{"formula": "Ti2Sn3O10", "sg": "Cmm2", "xc": "r2SCAN shifted to the HSE06 gap", "static index of refraction (electronic only)": 2.12, "ion-clamped dielectric constant": 4.48, "refractive index n (λ = 589 nm)": 2.18, "static electronic birefringence": 0.138, "optical anisotropy Δn (589 nm)": 0.146, "Abbe's number": 25}
{"formula": "CsBi(SeO4)2", "sg": "R-3", "xc": "r2SCAN shifted to the HSE06 gap", "static index of refraction (electronic only)": 1.78, "ion-clamped dielectric constant": 3.16, "refractive index n (λ = 589 nm)": 1.81, "static electronic birefringence": 0.017, "optical anisotropy Δn (589 nm)": 0.018, "Abbe's number": 32}
{"formula": "RaNbF6", "sg": "C2/m, monoclinic", "xc": "r2SCAN shifted to the HSE06 gap", "static index of refraction (electronic only)": 1.57, "ion-clamped dielectric constant": 2.47, "refractive index n (λ = 589 nm)": 1.58, "static electronic birefringence": 0.031, "optical anisotropy Δn (589 nm)": 0.031, "direct-transition absorption onset at α = 1 × 10⁴ cm⁻¹ [eV]": 6.51}
{"formula": "K2Co2PdO6", "sg": "C2/m, monoclinic", "xc": "r2SCAN+U shifted to the HSE06 gap", "static index of refraction (electronic only)": 2.24, "ion-clamped dielectric constant": 5.02, "refractive index n (λ = 589 nm)": 2.36, "static electronic birefringence": 0.326, "optical anisotropy Δn (589 nm)": 0.389, "Abbe's number": 13}
{"formula": "Ag2Cr2AsS6", "sg": "C2/m, monoclinic", "xc": "r2SCAN shifted to the HSE06 gap", "static index of refraction (electronic only)": 3.08, "ion-clamped dielectric constant": 9.46, "refractive index n (λ = 589 nm)": 3.89, "static electronic birefringence": 0.273, "optical anisotropy Δn (589 nm)": 1.036, "direct-transition absorption onset at α = 1 × 10⁴ cm⁻¹ [eV]": 1.21}
{"formula": "Er(OH)3 (erbium hydroxide)", "sg": "P6_3/m, hexagonal", "xc": "r2SCAN shifted to the HSE06 gap", "static index of refraction (electronic only)": 1.73, "ion-clamped dielectric constant": 3.00, "refractive index n (λ = 589 nm)": 1.75, "static electronic birefringence": 0.019, "optical anisotropy Δn (589 nm)": 0.022, "Abbe's number": 63}
{"formula": "FrCl5", "sg": "C2/m, monoclinic", "xc": "r2SCAN+rVV10 shifted to the HSE06 gap", "static index of refraction (electronic only)": 2.02, "ion-clamped dielectric constant": 4.09, "refractive index n (λ = 589 nm)": 2.15, "static electronic birefringence": 0.761, "optical anisotropy Δn (589 nm)": 0.975, "Abbe's number": 9.5}
{"formula": "C15H9NO4", "sg": "P-1, triclinic", "xc": "r2SCAN+rVV10 shifted to the HSE06 gap", "static index of refraction (electronic only)": 2.04, "ion-clamped dielectric constant": 4.15, "refractive index n (λ = 589 nm)": 2.41, "static electronic birefringence": 0.916, "optical anisotropy Δn (589 nm)": 1.627, "direct-transition absorption onset at α = 1 × 10⁴ cm⁻¹ [eV]": 2.37}
{"formula": "ZnScNpO6", "sg": "P-31c, trigonal", "xc": "r2SCAN shifted to the HSE06 gap", "static index of refraction (electronic only)": 2.28, "ion-clamped dielectric constant": 5.19, "refractive index n (λ = 589 nm)": 2.40, "static electronic birefringence": 0.117, "optical anisotropy Δn (589 nm)": 0.146, "direct-transition absorption onset at α = 1 × 10⁴ cm⁻¹ [eV]": 2.77}
{"formula": "CaCO3", "sg": "P-1", "xc": "r2SCAN shifted to the HSE06 gap", "static index of refraction (electronic only)": 1.63, "ion-clamped dielectric constant": 2.66, "refractive index n (λ = 589 nm)": 1.65, "static electronic birefringence": 0.184, "optical anisotropy Δn (589 nm)": 0.192, "Abbe's number": 65, "lab value": "CaCO3 (R-3c): refractive index 1.63 (average, white pigment); CaCO3 (calcite, R-3c): electronic permittivity 2.683 (in the basal plane, extrapolated from visible refractive index, refractive index dispersion), size of the birefringence 0.169 (single crystal, representative value for natural mineral)"}
{"formula": "BiCu2AlSe4", "sg": "I-42m, tetragonal", "xc": "r2SCAN+rVV10 shifted to the HSE06 gap", "static index of refraction (electronic only)": 2.97, "ion-clamped dielectric constant": 8.82, "refractive index n (λ = 589 nm)": 3.56, "static electronic birefringence": 0.197, "optical anisotropy Δn (589 nm)": 0.494, "direct-transition absorption onset at α = 1 × 10⁴ cm⁻¹ [eV]": 1.71}
{"formula": "C7H17Cl3NOTa", "sg": "P-1, triclinic", "xc": "r2SCAN+rVV10 shifted to the HSE06 gap", "static index of refraction (electronic only)": 1.71, "ion-clamped dielectric constant": 2.92, "refractive index n (λ = 589 nm)": 1.74, "static electronic birefringence": 0.073, "optical anisotropy Δn (589 nm)": 0.086, "Abbe's number": 28}